Computed values

bare Pt(111) surface, ordered monolayer of the carboxylic acid C8H8O2 (R-COOH → RCOO* + ½ H2, R = benzyl), areal density 4.28 nm⁻², 2-molecule supercell; rev-vdW-DF2; average number of bonds to the surface: 2 per molecule; mean molecule–substrate oxygen–platinum bond distance: 2.11 Å
adsorbate-free RuAl(110), ordered monolayer of the phosphonic acid C6H2F5O3P (R-PO(OH)2 → RPO3H* + ½ H2, R = pentafluorophenyl), areal density 3.19 nm⁻², 2-molecule supercell; rev-vdW-DF2 (remark: r2SCAN+rVV10's magnetism here may be an artefact); average number of bonds to the surface: 3 per molecule; mean molecule–substrate oxygen–ruthenium bond distance: 2.35 Å; mean molecule–substrate oxygen–aluminum bond distance: 1.96 Å
bare rutile TiO2(110), ordered monolayer of the thiol C6H6S (R-SH → RS* + H*, R = phenyl, H* on a surface anion), areal density 5.23 nm⁻², 2-molecule supercell; rev-vdW-DF2 (remark: sensitive to the slab's thickness; not every molecule is bonded to the surface; protons moved, so the layer isn't quite the equation's product); average number of bonds to the surface: 0.5 per molecule; bond distance between the adsorbate S and the surface Ti: 2.44 Å
clean (-111) surface of monoclinic ZrO2, ordered monolayer of the phosphonic acid C7H9O3P (R-PO(OH)2 → RPO3H* + H*, R = benzyl, H* on a surface anion), areal density 4.51 nm⁻², 2-molecule supercell; rev-vdW-DF2 (remark: a proton has passed between the heads, so the equation gives their average form); average number of bonds to the surface: 1.5 per molecule; mean molecule–substrate oxygen–zirconium bond distance: 2.21 Å
bare TiN(100), ordered monolayer of the thiol C7H8S (R-SH → RS* + ½ H2, R = benzyl), 3.2 molecules per nm², 2 per cell; rev-vdW-DF2; average number of bonds to the surface: 2 per molecule; mean molecule–substrate sulfur–titanium bond distance: 2.63 Å
bare Ta(110), ordered monolayer of the carboxylic acid C5H10O2 (R-COOH → RCOO* + ½ H2, R = butyl), 3.72 molecules per nm², 2 per cell; rev-vdW-DF2 (remark: a carboxylate has bent over, and binds through its carbon too); average number of bonds to the surface: 7.5 per molecule
bare Au(111), ordered monolayer of the phosphonic acid C2H7O3P (R-PO(OH)2 → RPO3H* + ½ H2, R = ethyl), 3.43 molecules per nm², 1 per cell; rev-vdW-DF2 (remark: without the herringbone reconstruction); average number of bonds to the surface: 2 per molecule; mean molecule–substrate oxygen–gold bond distance: 2.29 Å
bare Ag(111), ordered monolayer of the phosphonic acid C6H2F5O3P (R-PO(OH)2 → RPO3H* + ½ H2, R = pentafluorophenyl), 2.78 molecules per nm², 1 per cell; rev-vdW-DF2; average number of bonds to the surface: 3 per molecule; mean molecule–substrate oxygen–silver bond distance: 2.41 Å